K4Ce3AcSe8 (No. 166) by r²SCAN+rVV10 → cell volume per atom 32 Å³/atom
Sn2SbSe (No. 99) by r²SCAN+rVV10 → average QTAIM charge of Sn 0.63 e, average QTAIM charge of Sb -0.39 e, average QTAIM charge of Se -0.88 e